Simulation summary

## Hf₅B₂CTe₂ (R3̄m)
DFT (r2SCAN) results
total magnetic moment per atom: 0.0 μ_B/atom

## Fe₂CoAs₂P₄ (P2₁/c)
DFT (r2SCAN) results
total magnetic moment per atom: 0.0 μ_B/atom

## Ni₂FeO₄ (Fd3̄m)
DFT (r2SCAN) results
total magnetic moment per atom: 0.3 μ_B/atom

## HfTiSn2O6 (R3)
DFT (r2SCAN) results
total magnetic moment per atom: 0.0 μ_B/atom

## ZnAl₅As₆ (P31m)
DFT (r2SCAN) results
total magnetic moment per atom: 0.0 μ_B/atom

## Rh₄PbBi₃ (P6̄m2)
DFT (PBEsol) results
total magnetic moment per atom: 0.0 μ_B/atom

## MnPtO4 (Pnc2)
r²SCAN+U results
total magnetic moment per atom: 0.0 μ_B/atom

## Th₂CF₂ (P3̄m1)
DFT (r2SCAN) results
total magnetic moment per atom: 0.0 μ_B/atom

## Cd₂(CN₂)S (P4̄m2)
hybrid DFT (HSE06) results
total magnetic moment per atom: 0.0 μ_B/atom

## Mn3FeO4 (C2/m)
r²SCAN+U results
total magnetic moment per atom: 0.1 μ_B/atom

## Ba2OS (R-3m)
r²SCAN+rVV10 results
total magnetic moment per atom: 0.0 μ_B/atom

## Y2AlTeSeBr3Cl2 (Pcc2)
DFT (r2SCAN) results
total magnetic moment per atom: 0.0 μ_B/atom

## Zn₂GeO₄ (zinc germanate) (Pmn2₁)
DFT (r2SCAN) results
total magnetic moment per atom: 0.0 μ_B/atom

## TaOI₂Br (C2/m)
HSE06+D3 results
total magnetic moment per atom: 0.0 μ_B/atom

## Ca₄SnTe₅ (I4/m)
r²SCAN+rVV10 results
total magnetic moment per atom: 0.0 μ_B/atom

## Mg₂GeP₂Se (I4̄m2)
r²SCAN+rVV10 results
total magnetic moment per atom: 0.0 μ_B/atom

## Ba4Ge4O11 (Pmc21)
DFT (r2SCAN) results
total magnetic moment per atom: 0.0 μ_B/atom

## YZr₃B₈ (P6/mmm)
DFT (r2SCAN) results
total magnetic moment per atom: 0.0 μ_B/atom

## Ca₂Cu₃Zn₈Al₆ (R3̄m)
DFT (r2SCAN) results
total magnetic moment per atom: 0.0 μ_B/atom

## YIr₄Sn₃Sb₉ (P1)
DFT (r2SCAN) results
total magnetic moment per atom: 0.0 μ_B/atom

## MgZn₂O₃ (P6₃mc)
DFT (r2SCAN) results
total magnetic moment per atom: 0.0 μ_B/atom

## Pr₈YGa (P4/mmm)
DFT (r2SCAN) results
remark: 4f moments left out
total magnetic moment per atom: 0.0 μ_B/atom

## Sc2SCl2 (P-31m)
DFT (r2SCAN) results
total magnetic moment per atom: 0.0 μ_B/atom

## MgZn₂Al₃Sb₃Te₃ (Pmn2₁)
DFT (r2SCAN) results
total magnetic moment per atom: 0.0 μ_B/atom

## Ba₂IrO₃ (Immm)
DFT (r2SCAN) results
total magnetic moment per atom: 0.0 μ_B/atom

## Ge₂TeS (R3m)
r²SCAN+rVV10 results
total magnetic moment per atom: 0.0 μ_B/atom

## SrRh₂B₂ (Fddd)
DFT (r2SCAN) results
total magnetic moment per atom: 0.0 μ_B/atom

## CuCdPtO4 (P2/m)
r²SCAN+rVV10 results
total magnetic moment per atom: 0.0 μ_B/atom

## AcOF (F-43m)
DFT (r2SCAN) results
total magnetic moment per atom: 0.0 μ_B/atom

## MgMo₆O₁₂ (R3̄)
DFT (r2SCAN) results
total magnetic moment per atom: 0.0 μ_B/atom

## ZnBeS2 (Pna21)
DFT (r2SCAN) results
total magnetic moment per atom: 0.0 μ_B/atom

## CsAlTe₂ (I4̄2d)
r²SCAN+rVV10 results
total magnetic moment per atom: 0.0 μ_B/atom